{"formula": "monoclinic Th2Co", "sg": "C2/m, #12", "xc": "r²SCAN", "interband imaginary permittivity ε″ at 3 eV": 19, "interband imaginary permittivity ε″ at 5 eV": 7.8}
{"formula": "tetragonal CaRh2Sn2", "sg": "P4/nmm, #129", "xc": "r²SCAN", "interband imaginary permittivity ε″ at 0.5 eV": 99, "interband imaginary permittivity ε″ at 0.75 eV": 50, "interband imaginary permittivity ε″ at 1 eV": 38, "interband imaginary permittivity ε″ at 1.25 eV": 28, "interband imaginary permittivity ε″ at 1.5 eV": 21, "interband imaginary permittivity ε″ at 2 eV": 11}
{"formula": "hexagonal HfCu2Zn3", "sg": "P6_3/mmc, #194", "xc": "r²SCAN", "interband imaginary permittivity ε″ at 0.5 eV": 33, "interband imaginary permittivity ε″ at 0.75 eV": 47, "interband imaginary permittivity ε″ at 1 eV": 41, "interband imaginary permittivity ε″ at 1.25 eV": 42, "interband imaginary permittivity ε″ at 1.5 eV": 38, "interband imaginary permittivity ε″ at 2 eV": 20}
{"formula": "monoclinic Rb2TlTeS", "sg": "P2_1/m, #11", "xc": "r²SCAN+rVV10", "interband imaginary permittivity ε″ at 3 eV": 3.8, "interband imaginary permittivity ε″ at 5 eV": 6.3}
{"formula": "monoclinic La3Rh2Al4", "sg": "C2/m, #12", "xc": "r²SCAN", "interband imaginary permittivity ε″ at 0.5 eV": 62, "interband imaginary permittivity ε″ at 0.75 eV": 44, "interband imaginary permittivity ε″ at 1 eV": 41, "interband imaginary permittivity ε″ at 1.25 eV": 33, "interband imaginary permittivity ε″ at 1.5 eV": 29, "interband imaginary permittivity ε″ at 2 eV": 17}
{"formula": "Y3SnSe2", "sg": "C2/c", "xc": "r²SCAN+rVV10", "interband imaginary permittivity ε″ at 0.5 eV": 15, "interband imaginary permittivity ε″ at 0.75 eV": 6.8, "interband imaginary permittivity ε″ at 1 eV": 5.1, "interband imaginary permittivity ε″ at 1.25 eV": 5.2, "interband imaginary permittivity ε″ at 1.5 eV": 7.9, "interband imaginary permittivity ε″ at 2 eV": 8.8}
{"formula": "tetragonal Sc5Mg2RuRh2", "sg": "P4/mbm, #127", "xc": "r²SCAN", "interband imaginary permittivity ε″ at 0.5 eV": 102, "interband imaginary permittivity ε″ at 0.75 eV": 65, "interband imaginary permittivity ε″ at 1 eV": 46, "interband imaginary permittivity ε″ at 1.25 eV": 36, "interband imaginary permittivity ε″ at 1.5 eV": 25, "interband imaginary permittivity ε″ at 2 eV": 16}
{"formula": "monoclinic TaPd3Au", "sg": "C2/m, #12", "xc": "r²SCAN", "interband imaginary permittivity ε″ at 0.5 eV": 56, "interband imaginary permittivity ε″ at 0.75 eV": 44, "interband imaginary permittivity ε″ at 1 eV": 32, "interband imaginary permittivity ε″ at 1.25 eV": 27, "interband imaginary permittivity ε″ at 1.5 eV": 30, "interband imaginary permittivity ε″ at 2 eV": 29}
{"formula": "tetragonal VPtAl2", "sg": "P4/mmm, #123", "xc": "r²SCAN", "interband imaginary permittivity ε″ at 3 eV": 15, "interband imaginary permittivity ε″ at 5 eV": 10}
{"formula": "Nb5Pt4Au", "sg": "P4/mmm", "xc": "r²SCAN", "interband imaginary permittivity ε″ at 3 eV": 16, "interband imaginary permittivity ε″ at 5 eV": 13}
{"formula": "monoclinic Ca8Pt2Sn", "sg": "C2/m, #12", "xc": "r²SCAN", "interband imaginary permittivity ε″ at 0.5 eV": 35, "interband imaginary permittivity ε″ at 0.75 eV": 36, "interband imaginary permittivity ε″ at 1 eV": 28, "interband imaginary permittivity ε″ at 1.25 eV": 26, "interband imaginary permittivity ε″ at 1.5 eV": 19, "interband imaginary permittivity ε″ at 2 eV": 13}
{"formula": "trigonal Ag7Au3Sn", "sg": "P3m1, #156", "xc": "r²SCAN", "interband imaginary permittivity ε″ at 0.5 eV": 144, "interband imaginary permittivity ε″ at 0.75 eV": 72, "interband imaginary permittivity ε″ at 1 eV": 44, "interband imaginary permittivity ε″ at 1.25 eV": 27, "interband imaginary permittivity ε″ at 1.5 eV": 20, "interband imaginary permittivity ε″ at 2 eV": 8.4}
{"formula": "Zr3Pd4Zn2", "sg": "C2/m", "xc": "r²SCAN", "interband imaginary permittivity ε″ at 0.5 eV": 82, "interband imaginary permittivity ε″ at 0.75 eV": 51, "interband imaginary permittivity ε″ at 1 eV": 38, "interband imaginary permittivity ε″ at 1.25 eV": 29, "interband imaginary permittivity ε″ at 1.5 eV": 21, "interband imaginary permittivity ε″ at 2 eV": 15}
{"formula": "orthorhombic ScPd2Si", "sg": "Pnma, #62", "xc": "r²SCAN", "interband imaginary permittivity ε″ at 0.5 eV": 41, "interband imaginary permittivity ε″ at 0.75 eV": 33, "interband imaginary permittivity ε″ at 1 eV": 31, "interband imaginary permittivity ε″ at 1.25 eV": 33, "interband imaginary permittivity ε″ at 1.5 eV": 23, "interband imaginary permittivity ε″ at 2 eV": 20}
{"formula": "rhombohedral Ba2RuCuGa6", "sg": "R-3m, #166", "xc": "r²SCAN", "interband imaginary permittivity ε″ at 0.5 eV": 72, "interband imaginary permittivity ε″ at 0.75 eV": 60, "interband imaginary permittivity ε″ at 1 eV": 34, "interband imaginary permittivity ε″ at 1.25 eV": 24, "interband imaginary permittivity ε″ at 1.5 eV": 18, "interband imaginary permittivity ε″ at 2 eV": 20}
{"formula": "cubic Li2ZnGa", "sg": "F-43m, #216", "xc": "r²SCAN", "interband imaginary permittivity ε″ at 3 eV": 15, "interband imaginary permittivity ε″ at 5 eV": 5.1}
{"formula": "NiAl8", "sg": "I4/mmm", "xc": "r²SCAN", "interband imaginary permittivity ε″ at 3 eV": 18, "interband imaginary permittivity ε″ at 5 eV": 3.8}
{"formula": "orthorhombic LaPd4Au", "sg": "Cmmm, #65", "xc": "r²SCAN", "interband imaginary permittivity ε″ at 3 eV": 12, "interband imaginary permittivity ε″ at 5 eV": 6.2}
{"formula": "Mg2Cu7Al12", "sg": "P-6", "xc": "r²SCAN", "interband imaginary permittivity ε″ at 3 eV": 16, "interband imaginary permittivity ε″ at 5 eV": 4.6}
{"formula": "orthorhombic La2RhSe", "sg": "Cmcm, #63", "xc": "r²SCAN+rVV10", "interband imaginary permittivity ε″ at 0.5 eV": 23, "interband imaginary permittivity ε″ at 0.75 eV": 14, "interband imaginary permittivity ε″ at 1 eV": 15, "interband imaginary permittivity ε″ at 1.25 eV": 14, "interband imaginary permittivity ε″ at 1.5 eV": 11, "interband imaginary permittivity ε″ at 2 eV": 13}
{"formula": "hexagonal InHf4N3", "sg": "P6_3/mmc, #194", "xc": "r²SCAN", "interband imaginary permittivity ε″ at 3 eV": 9.2, "interband imaginary permittivity ε″ at 5 eV": 5.1}
{"formula": "RhIrGaAl", "sg": "F-43m", "xc": "r²SCAN", "interband imaginary permittivity ε″ at 3 eV": 13, "interband imaginary permittivity ε″ at 5 eV": 5.5}
{"formula": "trigonal Ba3Cu2Zn2Sb4", "sg": "P-3m1, #164", "xc": "r²SCAN+rVV10", "interband imaginary permittivity ε″ at 0.5 eV": 0.32, "interband imaginary permittivity ε″ at 0.75 eV": 0.31, "interband imaginary permittivity ε″ at 1 eV": 0.39, "interband imaginary permittivity ε″ at 1.25 eV": 1.3, "interband imaginary permittivity ε″ at 1.5 eV": 5.8, "interband imaginary permittivity ε″ at 2 eV": 18}
{"formula": "tetragonal Sc2ZrRu3", "sg": "P4/mmm, #123", "xc": "r²SCAN", "interband imaginary permittivity ε″ at 0.5 eV": 29, "interband imaginary permittivity ε″ at 0.75 eV": 17, "interband imaginary permittivity ε″ at 1 eV": 5.4, "interband imaginary permittivity ε″ at 1.25 eV": 4.3, "interband imaginary permittivity ε″ at 1.5 eV": 11, "interband imaginary permittivity ε″ at 2 eV": 17}